First-principles data

formula & symmetry & case & functional & result \\
\hline
BiRhBr6 & C2 & sheet, 2 layers & LDA & E$_{vac}$ − E$_{VBM}$ 6.4 eV \\
(11$\bar{2}$0) La$_{3}$N$_{2}$S surface & #164 & 7.6 Å film & r²SCAN & mean nearest-neighbor separation 2.424 angstrom; film thickness measured between the outermost atomic centers 6.355 angstrom; closest atom–atom distance 2.306 angstrom \\